Computed values

DFT-r2SCAN predicts that rhombohedral BiAlF6 in R-3, #148 has a Bi s character of the valence band edge of 22 %. r²SCAN+rVV10 predicts that rhombohedral GdBiSe3 in R3m, #160 has a Bi s character of the valence band edge of 7 %. r²SCAN+rVV10 gives orthorhombic Bi2Se3 (bismuth selenide) in Fddd, #70 a Bi s character of the valence band edge of 12 %.